At the HSE06 level, GaVO$_{4}$ in C2/m, No. 12 shows a computed band gap E$_{g}$ of 3.55 eV.

At the HSE06 level, K3Ta3Si2O13 in P-62m shows a computed band gap E$_{g}$ of 4.58 eV. When K3Ta3Si2O13 (phase not stated) is measured, the band gap is 4.1 eV (powder).